Calculated properties

Sc2SbBi in P63/mmc, +1.5% biaxial strain in the (0001) plane, other dimensions held by DFT-PBEsol (remark: without LO-TO splitting) -> maximum zone-center phonon frequency (no LO-TO splitting) 238 cm⁻¹
IrCu3 in I4/mmm by DFT (LDA) -> theoretical bandgap 0.0 eV
Ga4Pt3La in P4/mmm by N12 -> E_f -0.8 eV/atom
Rh5Ru in Cmmm by MACE-MPA-0 (machine-learned potential) -> cell volume per atom 14 Å3/atom